ωB97M(2)//PBE0-D3(BJ) gives the gas-phase reaction Mo(NEt2)6 → Mo(NHEt)(NEt2)5 + C2H4 (remark: not checked against measurements; the program warned about an electronic state; a species has a lower, rearranged form) an enthalpy of activation at 298 K (one step) of 268.6 kJ/mol.
ωB97M-V//ωB97X-D3(BJ) predicts that the gas-phase reaction SiCl3(CH2CH2CH3) + Si(NH2)(OSiH3)3 → Si(OSiH3)3(NHSiCl2(CH2CH2CH3)) + HCl (second reactant: a molecular model of an amino group on oxide; surface modeled: silicon oxynitride) (remark: not checked against measurements) has an enthalpic barrier at 298 K from infinitely separated reactants along the singlet reaction path of 40.6 kJ/mol.
r2SCAN-D4//ωB97X-D3(BJ) gives vapor-phase SiH₂ insertion into a bond of SiCl(CH₃)₃ producing CH₃SiH₂SiCl(CH₃)CH₃ (remark: the same calculation in ωB97M-V missed its lab check on activation energies) an enthalpic barrier at 298 K from infinitely separated reactants along the singlet reaction path of 2.6 kJ/mol.
PBE0-D3(BJ)//ωB97X-D3(BJ) gives the gas-phase reaction Rh(CH₂CHCH₂)(CO)₂ + N₂H₄ → Rh(NH₂NH)(CO)₂ + CH₃CHCH₂ (remark: the same calculation in ωB97M-V missed its lab check on activation energies) an enthalpic barrier at 298 K from infinitely separated reactants along the singlet reaction path of 55.8 kJ/mol.
ωB97M-V//ωB97X-D3(BJ) predicts that the silyl-transfer reaction TiCl₄ + Si₂Cl₆ → Ti(SiCl₃)Cl₃ + SiCl₄ in the gas phase (remark: not checked against measurements) has an enthalpic barrier at 298 K from infinitely separated reactants along the singlet reaction path of 218.1 kJ/mol.
ωB97M(2)//PBE0-D3(BJ) predicts that the gas-phase reaction Pb(OtBu)2 → Pb(OH)(OtBu) + Me2C=CH2 (remark: not checked against measurements) has an enthalpy of activation at 298 K (one step) of 241.0 kJ/mol.
PW6B95-D3(BJ)//ωB97X-D3(BJ) gives the homogeneous gas reaction of WO₂Cl₂ with CO yielding WOCl₂ and CO₂ by transfer of an oxygen atom (remark: the same calculation in ωB97M-V missed its lab check on activation energies; strong spin-orbit coupling is left out) an enthalpy of activation at 298 K (triplet pathway, from separated reactants) of 285.0 kJ/mol.
PBE0-D3(BJ)//ωB97X-D3(BJ) gives the gas-phase reaction MoF₆ + HCl → MoClF₅ + HF (remark: the same calculation in ωB97M-V missed its lab check on activation energies; part of the path wasn't followed, so the barrier may be higher) an enthalpic barrier at 298 K from infinitely separated reactants along the singlet reaction path of 84.5 kJ/mol.
ωB97M-V//ωB97X-D3(BJ) predicts that the gas-phase reaction C6H5NH2 + Si(OCH3)(OSiH3)3 → Si(OH)(OSiH3)3 + C6H5NHCH3 (second reactant: a molecular model of a methoxy group; surface modeled: silica) (remark: not checked against measurements) has an enthalpic barrier at 298 K from infinitely separated reactants along the singlet reaction path of 270.0 kJ/mol.
r2SCAN-D4//ωB97X-D3(BJ) gives the bimolecular oxidative-addition reaction between RhCl(CO)(g) and H₂O(g) producing RhH(OH)Cl(CO)(g) (remark: the same calculation in ωB97M-V missed its lab check on activation energies) an enthalpy of activation at 298 K (triplet pathway, from separated reactants) of 107.3 kJ/mol.
PBE0-D3(BJ)//ωB97X-D3(BJ) predicts that the gas-phase reaction SiCl(CH3)3 + Si(OH)3(Si(OH)3) → Si(CH3)3(Si(OH)3) + SiCl(OH)3 (second reactant: a molecular model of an oxygen vacancy, which is an Si-Si bond; surface modeled: silica) (remark: not checked against measurements; another of the model's groups binds in the highest saddle, which may lie too low) has an enthalpic barrier at 298 K from infinitely separated reactants along the singlet reaction path of 195.0 kJ/mol.
PBE0-D3(BJ)//ωB97X-D3(BJ) (ωB97X-V for some structures) predicts that the bimolecular oxidative-addition reaction between Ru(C₆H₆)(g) and NH₃(g) producing RuH(C₆H₆)(NH₂)(g) (remark: the same calculation in ωB97M-V missed its lab check on activation energies) has an enthalpic barrier at 298 K from infinitely separated reactants along the singlet reaction path of 16.5 kJ/mol.